Computed values

Crystal	Symmetry	Case	Functional	Remark	Result
clean m-HfO2(-111)	-	C atom (bonded to O and Co, and to O of the surface) of intact adsorbed CoCp(CO)2, surface coverage 0.76 nm⁻²	r²SCAN on r²SCAN+rVV10 geometries	less sure, as electrons probably drifted into a level that the hole pulls down	Bader charge on C in the core-hole state, including the charge of the hole 0.36 e; Bader electrons gained by the adsorbate upon core-hole creation (overestimates the charge transfer) 0.70
bare Cu2O (111) substrate	-	C atom (bonded to H, O and 2 C) of intact adsorbed iPrOH, surface coverage 0.81 nm⁻²	r²SCAN on r²SCAN+rVV10 geometries	another termination may be more stable; the surface is metastable, as it has a lower form; includes a rearrangement of the slab; less sure, as electrons probably drifted into a level that the hole pulls down	Bader charge on C in the core-hole state, including the charge of the hole -0.60 e; Bader electrons gained by the adsorbate upon core-hole creation (overestimates the charge transfer) 0.20
bare C54-TiSi2(001)	-	C atom (bonded to 3 H and C; one of 6 alike) of intact adsorbed Ti(OiPr)4, coverage 0.64 per nm²	r²SCAN on r²SCAN+rVV10 geometries	the thin slab distorts; the surface is metastable, as it has a lower form; the hole is probably overscreened in this small cell; a charge-transfer final state, so the main line may lie higher	Bader charge on C in the core-hole state, including the charge of the hole -1.09 e; Bader electrons gained by the adsorbate upon core-hole creation (overestimates the charge transfer) 0.49
4H-silicon carbide	#186	(O_i + Ti_Si) complex, 4H, q = 0, C site (4 × Si at 1.88–1.90 Å) + Si site (4 × C at 1.88–1.89 Å)	DFT-r2SCAN	-	q_Bader(C) for one atom 1.5 Å from the defect center -1.24 e; average Bader charge of 2 C atoms 2.3 Å from the defect center -2.51 e; q_Bader(Si) for one atom 2.5 Å from the defect center 2.84 e; q_Bader(C) for one atom 2.7 Å from the defect center -2.72 e; q_Bader(C) for one atom 2.8 Å from the defect center -2.55 e; average Bader charge of 2 Si atoms 2.8 Å from the defect center 2.75 e
clean (101)-oriented anatase-type TiO2 surface	-	C atom (bonded to O and 2 C) of intact adsorbed acetone, surface coverage 0.86 nm⁻²	r²SCAN on r²SCAN+rVV10 geometries	-	Q_Bader of C (ground state) 0.96 e
silicon (100) surface (2×1) whose dimers each carry one hydrogen atom and one OH group, with all the groups on the same side of the row	-	C atom (bonded to 3 H and N; one of 6 alike) of intact adsorbed Al(NMe2)3, surface coverage 0.85 nm⁻²	r²SCAN on r²SCAN+rVV10 geometries	the surface is metastable, as it has a lower form; at best metastable, as a reacted form is lower	Q_Bader of C (ground state) 0.40 e; Bader charge on C in the core-hole state, including the charge of the hole -0.76 e; Bader electrons gained by the adsorbate upon core-hole creation (overestimates the charge transfer) 0.09; CLS_max − CLS_min for C 1s over like atoms (initial state) 0.41 eV
hydroxylated α-Al2O3(0001), with 15.3 bridging OH per nm²	-	C atom (in a molecule with no bond to the surface; bonded to 2 H, C and Ru; one of 2 alike) of intact adsorbed tricarbonyl(2,3-dimethylbutadiene)ruthenium, coverage 0.73 per nm²	r²SCAN on r²SCAN+rVV10 geometries	-	Q_Bader of C (ground state) -0.17 e; Bader charge on C in the core-hole state, including the charge of the hole -1.18 e; Bader electrons gained by the adsorbate upon core-hole creation (overestimates the charge transfer) 0.06
bare W(110) slab	-	C atom (in C11H10Co2O5; bonded to O and Co, and to 4 W of the surface) of the adsorbed product of the step CCTBA → CO* + C11H10Co2O5* (CCTBA dissociates at its Co-C bond), surface coverage 0.88 nm⁻²	r²SCAN on r²SCAN+rVV10 geometries	the product may have lower forms	Q_Bader of C (ground state) -0.18 e; Bader charge on C in the core-hole state, including the charge of the hole -0.71 e; Bader electrons gained by the adsorbate upon core-hole creation (overestimates the charge transfer) 1.06
bare Ta(110)	-	C atom (bonded to 3 H and C) of intact adsorbed EtOH, coverage 0.81 per nm²	r²SCAN on r²SCAN+rVV10 geometries	at best metastable, as a reacted form is lower	Q_Bader of C (ground state) 0.02 e; Bader charge on C in the core-hole state, including the charge of the hole -1.14 e; Bader electrons gained by the adsorbate upon core-hole creation (overestimates the charge transfer) 0.39